DFT-PBEsol gives a (100)-oriented tetragonal diplatinum silicide surface (slab thickness = 9.8 Å) a workfunction of 5.3 eV. Experimentally, Pt2Si (I4/mmm) has a work function of 5.6 eV (approximate mid-value of reported values).

DFT-HSE06 gives a (100)-oriented ordered Ta0.5Nb0.5N surface (Imm2, No. 44) (slab thickness = 7.2 Å) a workfunction of 4.8 eV.

DFT (LDA) predicts that a (0001)-oriented 4H-elemental silver surface (slab thickness = 11.8 Å) has a workfunction of 5.0 eV. Measurements on Ag (Fm-3m) find a work function of 4.26 eV (pure bulk).

DFT-PBEsol predicts that a (001)-oriented CrB-type calcium monosilicide surface (Cmcm, No. 63) (slab thickness = 7.7 Å) has a workfunction of 3.5 eV.

DFT-PBE gives a (100)-oriented PdNiSi2 surface (Pmn21, No. 31) (slab thickness = 5.1 Å) a workfunction of 4.4 eV.

DFT-PBE gives the (001) surface of W2MoSi4Ge2 (C2) (13.4 Å film) a workfunction of 4.3 eV.

DFT-PBEsol predicts that the (11-20) surface of WP (P-6m2) (9.6 Å film) has a workfunction of 4.8 eV.

DFT-PBEsol predicts that a (110)-oriented niobium monoxide surface (Pm-3m, No. 221) (slab thickness = 10.9 Å) has a workfunction of 3.3 eV.